When CH3OH* + Cl* -> CH3O* + HCl* on Mo (111) is calculated with harmonic transition-state theory on rev-vdW-DF2 (remark: this method missed its lab check on barriers; freeing the products takes more than this barrier; a lower minimum lies just before the saddle; no saddle was found on the path; a reactant or product has no intact minimum), the lg(k_f/s⁻¹) at 200 °C, site-normalised, unit coverages is 1.1, the lg(k_f/s⁻¹) at 300 °C, site-normalised, unit coverages is 3.5 and the lg(k_f/s⁻¹) at 400 °C, site-normalised, unit coverages is 5.2.

We ran harmonic transition-state theory on RPBE//rev-vdW-DF2 on formation of cyclo[C(CHCH3)CHCH(O)CHCH]* and H* from cyclo[C(CH2CH3)CHCH(O)CHCH]* on the Ru(10-11) facet and found that its log10 k_fwd (s⁻¹) at 200 °C is 11.1, its log10 k_fwd (s⁻¹) at 300 °C is 11.3, its log10 k_fwd (s⁻¹) at 400 °C is 11.5 and its log10(k_rev/s⁻¹) at 300 °C, per site at unit coverages is 7.4.

When the elementary step *RhCl3 + *SiH3 → *RhCl2 + *SiH3Cl on the Si-terminated RhSi(011) surface (MnP structure, b < a < c) is calculated with harmonic transition-state theory on r²SCAN+rVV10//rev-vdW-DF2 (remark: the same calculation in rev-vdW-DF2 missed its lab check on barriers; further bonds break past the saddle), the lg(k_f/s⁻¹) at 200 °C, site-normalised, unit coverages is 9.7, the lg(k_f/s⁻¹) at 300 °C, site-normalised, unit coverages is 10.5, the lg(k_f/s⁻¹) at 400 °C, site-normalised, unit coverages is 11.0 and the log10(k_rev/s⁻¹) at 300 °C, per site at unit coverages is 13.1.

We ran harmonic transition-state theory on r²SCAN+rVV10//rev-vdW-DF2 on scission of surface-bound N2 to 2 surface-bound N atoms on the Ni/Si termination of NiSi(111) (remark: the same calculation in rev-vdW-DF2 missed its lab check on barriers) and found that its log10 k_fwd (s⁻¹) at 200 °C is 1.8, its log10 k_fwd (s⁻¹) at 300 °C is 3.9, its log10 k_fwd (s⁻¹) at 400 °C is 5.3, its log10(k_rev/s⁻¹) at 300 °C, per site at unit coverages is -7.4 and its log10 of the reactive sticking coefficient at 300 °C is -9.7.

When splitting of AlH(CH3)F* into AlHF* + CH3* on the mixed aluminum/iridium-terminated IrAl(110) surface is calculated with harmonic transition-state theory on optB88-vdW//rev-vdW-DF2 (remark: the same calculation in rev-vdW-DF2 missed its lab check on barriers; a bond is so stretched that an adsorbate may be little more than its pieces), the log10 k_fwd (s⁻¹) at 200 °C is 1.8, the log10 k_fwd (s⁻¹) at 300 °C is 3.7, the log10 k_fwd (s⁻¹) at 400 °C is 5.0 and the log10(k_rev/s⁻¹) at 300 °C, per site at unit coverages is 6.0.

We ran harmonic transition-state theory on rev-vdW-DF2 on the fragmentation of surface-bound MoO2(NH2)Br into surface-bound MoO2Br and NH2 on the (001) face of beta-Mo2N terminated by molybdenum and nitrogen (remark: this method missed its lab check on barriers) and found that its log10 k_fwd (s⁻¹) at 200 °C is 3.7, its log10 k_fwd (s⁻¹) at 300 °C is 5.4, its log10 k_fwd (s⁻¹) at 400 °C is 6.6 and its log10(k_rev/s⁻¹) at 300 °C, per site at unit coverages is 11.6.

When the reaction Mo(CH3C(CH2)(CH3)N)* → Mo* + CH3C(CH2)(CH3)N* on Si-terminated tetragonal MoSi2(112) is calculated with harmonic transition-state theory on optB88-vdW//rev-vdW-DF2 (remark: the same calculation in rev-vdW-DF2 missed its lab check on barriers; no saddle, and the path may rise further), the log10 k_fwd (s⁻¹) at 200 °C is 3.0, the log10 k_fwd (s⁻¹) at 300 °C is 4.6 and the log10 k_fwd (s⁻¹) at 400 °C is 5.7.

When COH(a) → OH(a) + C(a), Al3Sc(111), Al/Sc termination is calculated with harmonic transition-state theory on r²SCAN+rVV10//rev-vdW-DF2 (remark: the same calculation in rev-vdW-DF2 missed its lab check on barriers; no saddle, as the path falls straight to the products), the log10 k_fwd (s⁻¹) at 200 °C is 9.5, the log10 k_fwd (s⁻¹) at 300 °C is 10.1 and the log10 k_fwd (s⁻¹) at 400 °C is 10.6.

We ran harmonic transition-state theory on optB88-vdW//rev-vdW-DF2 on *IrH(PF3)2 → *Ir(PF3)2 + *H over Ir(111) (remark: the same calculation in rev-vdW-DF2 missed its lab check on barriers) and found that its log10 k_fwd (s⁻¹) at 200 °C is 11.8, its log10 k_fwd (s⁻¹) at 300 °C is 12.0, its log10 k_fwd (s⁻¹) at 400 °C is 12.2 and its log10(k_rev/s⁻¹) at 300 °C, per site at unit coverages is 12.0.

We ran harmonic transition-state theory on optB88-vdW//rev-vdW-DF2 on RuCl(CO)* → Ru(CO)* + Cl* on the Al-terminated RuAl(100) surface (remark: the same calculation in rev-vdW-DF2 missed its lab check on barriers) and found that its log10 k_fwd (s⁻¹) at 200 °C is 9.5, its log10 k_fwd (s⁻¹) at 300 °C is 10.1, its log10 k_fwd (s⁻¹) at 400 °C is 10.5 and its log10(k_rev/s⁻¹) at 300 °C, per site at unit coverages is 7.9.

When *BOH → *OH + *B over W(110) is calculated with harmonic transition-state theory on rev-vdW-DF2 (remark: this method missed its lab check on barriers), the log10 k_fwd (s⁻¹) at 200 °C is -1.2, the log10 k_fwd (s⁻¹) at 300 °C is 1.1, the log10 k_fwd (s⁻¹) at 400 °C is 2.7 and the log10(k_rev/s⁻¹) at 300 °C, per site at unit coverages is 3.1.

When CHCHC* → CCHC* + H* on the Al-terminated Al3Ti(110) surface is calculated with harmonic transition-state theory on optB88-vdW//rev-vdW-DF2 (remark: the same calculation in rev-vdW-DF2 missed its lab check on barriers), the log10 k_fwd (s⁻¹) at 200 °C is 3.3, the log10 k_fwd (s⁻¹) at 300 °C is 5.0, the log10 k_fwd (s⁻¹) at 400 °C is 6.3 and the log10(k_rev/s⁻¹) at 300 °C, per site at unit coverages is 6.0.

When the dissociation step *CH3C(O)2CC(CH2)O → *CH3C(O)O + *CH2C(C)O on the (211) facet of Rh is calculated with harmonic transition-state theory on RPBE//rev-vdW-DF2, the log10 k_fwd (s⁻¹) at 200 °C is 8.1, the log10 k_fwd (s⁻¹) at 300 °C is 9.1, the log10 k_fwd (s⁻¹) at 400 °C is 9.8 and the log10(k_rev/s⁻¹) at 300 °C, per site at unit coverages is -12.7.

When the reaction TiBr4* → TiBr3* + Br* on Si/Ti-terminated C54-TiSi2(131) (axes a < b < c) is calculated with harmonic transition-state theory on r²SCAN+rVV10//rev-vdW-DF2 (remark: the same calculation in rev-vdW-DF2 missed its lab check on barriers; it probably has a faster way to split), the log10 k_fwd (s⁻¹) at 200 °C is 9.0, the log10 k_fwd (s⁻¹) at 300 °C is 9.7, the log10 k_fwd (s⁻¹) at 400 °C is 10.1, the log10(k_rev/s⁻¹) at 300 °C, per site at unit coverages is 1.2 and the log10 of the reactive sticking coefficient at 300 °C is 0.0.

We ran harmonic transition-state theory on RPBE//rev-vdW-DF2 on C2H5(a) → CH3CH(a) + H(a) on Ti5Si3(0001)-Si/Ti (remark: its magnetic state may differ from rev-vdW-DF2's; the program warned about an electronic state; the barrier may be too low, as DFT didn't follow the whole path) and found that its log10 k_fwd (s⁻¹) at 200 °C is 2.9, its log10 k_fwd (s⁻¹) at 300 °C is 4.7, its log10 k_fwd (s⁻¹) at 400 °C is 6.0 and its log10(k_rev/s⁻¹) at 300 °C, per site at unit coverages is -1.7.

When on Ni(111), the step Ni(cyclo-CCHCHCHCH)(CH2CHCH2)(a) → Ni(CH2CHCH2)(a) + cyclo-CCHCHCHCH(a) is calculated with harmonic transition-state theory on rev-vdW-DF2 (remark: this method missed its lab check on barriers; no saddle, and the path may rise further), the log10 k_fwd (s⁻¹) at 200 °C is 4.4, the log10 k_fwd (s⁻¹) at 300 °C is 6.0, the log10 k_fwd (s⁻¹) at 400 °C is 7.1 and the log10(k_rev/s⁻¹) at 300 °C, per site at unit coverages is 12.9.